Calculations on a near-interface Ga dangling bond backed by three N, SiO2 on the polar faces of GaN (0.7 Å into the GaN from interface 1, the Ga face, (0001), of GaN against SiO2, total charge 0, reaction: among the atoms of Ga-H + H′2, a step that breaks Ga-O, Ga-H and H-H and forms Ga-H and H-H) with r2SCAN (remark: one path at one site in one model; a more direct path may be much lower; the products have a lower arrangement; only H's modes are counted, with one too many at the saddle; not checked against measurements) yield a zero-point energy correction to the forward activation energy, with hydrogen of -0.005 eV, a ΔZPE of the forward barrier for D of -0.003 eV, a zero-point correction to the reverse barrier with hydrogen of -0.056 eV, a ZPE correction to the reverse activation energy (D) of -0.040 eV, a ZPE correction to the reaction energy (H) of 0.052 eV and a ΔZPE of reaction for D of 0.037 eV.
Calculations on an O vacancy near the a-SiO2/monolayer-MoS2 interface (8.0 Å into the amorphous SiO2 from interface 1, total charge 0, reaction: Si-Si + a free H atom → Si• + H-Si, or a bridge of H) with r2SCAN+rVV10 (remark: one path at one site in one model; may include a change elsewhere in the stack; the start is hardly a minimum; only H's modes are counted; not checked against measurements) yield a zero-point energy correction to the forward activation energy, with hydrogen of -0.009 eV, a ΔZPE of the forward barrier for D of -0.007 eV, a zero-point correction to the reverse barrier with hydrogen of -0.182 eV, a ZPE correction to the reverse activation energy (D) of -0.128 eV, a ZPE correction to the reaction energy (H) of 0.172 eV and a ΔZPE of reaction for D of 0.122 eV.
Calculations on an O dangling bond backed by one Hf near the amorphous HfO2/monolayer WS2 interface (1.4 Å into the amorphous HfO2 from interface 1, total charge 0, reaction: O-H → bare O + H on a nearby anion) with r2SCAN+rVV10 (remark: one path at one site in one model; the end is hardly a minimum; only H's modes are counted, with one too many at the saddle; not checked against measurements) yield a zero-point energy correction to the forward activation energy, with hydrogen of -0.059 eV, a ΔZPE of the forward barrier for D of -0.042 eV, a zero-point correction to the reverse barrier with hydrogen of -0.051 eV, a ZPE correction to the reverse activation energy (D) of -0.036 eV, a ZPE correction to the reaction energy (H) of -0.008 eV and a ΔZPE of reaction for D of -0.006 eV.
Calculations on a threefold-coordinated Ga atom with one dangling bond and three N neighbours, near the interface between Al2O3 and Al0.25Ga0.75N(0001) (0.9 Å into the Al0.25Ga0.75N from interface 1, the Ga face, (0001), of Al0.25Ga0.75N against Al2O3, total charge 0, reaction: among the atoms of Ga-F + H2O, a step that breaks Ga-F, O-Al, Al-F and O-H and forms O-H, Al-O and Al-F) with r2SCAN (remark: one path at one site in one model; a more direct path may be much lower; the reactants have a lower arrangement; only H's modes are counted; not checked against measurements) yield a zero-point energy correction to the forward activation energy, with hydrogen of -0.052 eV, a ΔZPE of the forward barrier for D of -0.037 eV, a zero-point correction to the reverse barrier with hydrogen of -0.022 eV, a ZPE correction to the reverse activation energy (D) of -0.016 eV, a ZPE correction to the reaction energy (H) of -0.030 eV and a ΔZPE of reaction for D of -0.021 eV.
With r2SCAN, we obtain for an O vacancy near the interface of SiO2 on Si0.75Ge0.25(110) strained to Si (0.1 Å into the Si0.75Ge0.25 from interface 1, total charge 0, reaction: Si-Si + H2O → Si-OH + H-Si) (remark: one path at one site in one model; an end point may not be fully relaxed; only H's modes are counted; not checked against measurements) a zero-point energy correction to the forward activation energy, with hydrogen of -0.144 eV, a ΔZPE of the forward barrier for D of -0.102 eV, a zero-point correction to the reverse barrier with hydrogen of -0.076 eV, a ZPE correction to the reverse activation energy (D) of -0.054 eV, a ZPE correction to the reaction energy (H) of -0.068 eV and a ΔZPE of reaction for D of -0.048 eV.
With r2SCAN, we obtain for an O monovacancy near the interface of ZnO(11-20) capped with amorphous Al2O3 (5.3 Å into the amorphous Al2O3 from interface 1, total charge +2, reaction: H in the O vacancy + H on a nearby anion → the vacancy + H2) (remark: one path at one site in one model; the reactants have a lower arrangement; only H's modes are counted, with one too many at the saddle; not checked against measurements) a zero-point energy correction to the forward activation energy, with hydrogen of -0.073 eV, a ΔZPE of the forward barrier for D of -0.052 eV, a zero-point correction to the reverse barrier with hydrogen of 0.024 eV, a ZPE correction to the reverse activation energy (D) of 0.017 eV, a ZPE correction to the reaction energy (H) of -0.097 eV and a ΔZPE of reaction for D of -0.068 eV.
Calculations on V_O near the a-Hf0.5Zr0.5O2/a-SiO2 interface (5.6 Å into the amorphous Hf0.5Zr0.5O2 from interface 1, total charge +1, reaction: H in the O vacancy → the vacancy + H on a nearby anion) with r2SCAN (remark: one path at one site in one model; an end point may not be fully relaxed; may include a change elsewhere in the stack; a lower spin state wasn't relaxed; only H's modes are counted; not checked against measurements) yield a zero-point energy correction to the forward activation energy, with hydrogen of -0.059 eV, a ΔZPE of the forward barrier for D of -0.042 eV, a zero-point correction to the reverse barrier with hydrogen of -0.149 eV, a ZPE correction to the reverse activation energy (D) of -0.105 eV, a ZPE correction to the reaction energy (H) of 0.090 eV and a ΔZPE of reaction for D of 0.064 eV.
Calculations on an intact Si-O bond near the Si4O5N2/Si interface on the (001) face (1.4 Å into the amorphous Si4O5N2 from interface 1, total charge 0, reaction: among the atoms of Si-O + HF, a step that breaks F-H and forms Si-F and O-H) with r2SCAN (remark: one path at one site in one model; a more direct path may be much lower; only H's modes are counted; not checked against measurements) yield a zero-point energy correction to the forward activation energy, with hydrogen of -0.117 eV, a ΔZPE of the forward barrier for D of -0.083 eV, a zero-point correction to the reverse barrier with hydrogen of -0.127 eV, a ZPE correction to the reverse activation energy (D) of -0.090 eV, a ZPE correction to the reaction energy (H) of 0.010 eV and a ΔZPE of reaction for D of 0.007 eV.
With r2SCAN, we obtain for an O vacancy near the interface of HfSiO4 on Si(001) (0.9 Å into the amorphous HfSiO4 from interface 1, the upper (001) face of Si against HfSiO4, total charge +1, reaction: among the atoms of Si-H-Si, a step that breaks Si-H and forms Si-Si, O-Hf and O-H) (remark: one path at one site in one model; a more direct path may be much lower; only H's modes are counted; not checked against measurements) a zero-point energy correction to the forward activation energy, with hydrogen of -0.060 eV, a ΔZPE of the forward barrier for D of -0.042 eV, a zero-point correction to the reverse barrier with hydrogen of -0.149 eV, a ZPE correction to the reverse activation energy (D) of -0.105 eV, a ZPE correction to the reaction energy (H) of 0.089 eV and a ΔZPE of reaction for D of 0.063 eV.
With r2SCAN+rVV10, we obtain for an O monovacancy near the interface of SnO(001) capped with amorphous Al2O3 (2.7 Å into the SnO from interface 1, total charge +2, reaction: H in the O vacancy + H on a nearby anion → the vacancy + H2) (remark: one path at one site in one model; more than one step, with one saddle converged; only H's modes are counted, with one too many at the saddle; not checked against measurements) a zero-point energy correction to the forward activation energy, with hydrogen of -0.099 eV, a ΔZPE of the forward barrier for D of -0.070 eV, a zero-point correction to the reverse barrier with hydrogen of -0.003 eV, a ZPE correction to the reverse activation energy (D) of -0.002 eV, a ZPE correction to the reaction energy (H) of -0.096 eV and a ΔZPE of reaction for D of -0.068 eV.
Calculations on an N dangling bond (backed by two Si and one Ga) near the interface of Si3N4 on the polar faces of GaN (1.5 Å into the amorphous Si3N4 from interface 1, the Ga face, (0001), of GaN against Si3N4, total charge +1, reaction: N-H + H on an anion → bare N + H2) with r2SCAN (remark: one path at one site in one model; the reactants have a lower arrangement; only H's modes are counted; not checked against measurements) yield a zero-point energy correction to the forward activation energy, with hydrogen of -0.316 eV, a ΔZPE of the forward barrier for D of -0.223 eV, a zero-point correction to the reverse barrier with hydrogen of -0.111 eV, a ZPE correction to the reverse activation energy (D) of -0.078 eV, a ZPE correction to the reaction energy (H) of -0.205 eV and a ΔZPE of reaction for D of -0.145 eV.
Calculations on an O vacancy near the interface of amorphous SiO2 on β-Ga2O3(-201) (0.4 Å into the amorphous SiO2 from interface 1, total charge +1, reaction: H in the O vacancy → the vacancy + H on a nearby anion) with r2SCAN (remark: one path at one site in one model; an end point may not be fully relaxed; the path dips below its start; more than one step, with one saddle converged; the products have a lower arrangement; only H's modes are counted, with one too many at the saddle; not checked against measurements) yield a zero-point energy correction to the forward activation energy, with hydrogen of 0.035 eV, a ΔZPE of the forward barrier for D of 0.025 eV, a zero-point correction to the reverse barrier with hydrogen of -0.013 eV, a ZPE correction to the reverse activation energy (D) of -0.009 eV, a ZPE correction to the reaction energy (H) of 0.048 eV and a ΔZPE of reaction for D of 0.034 eV.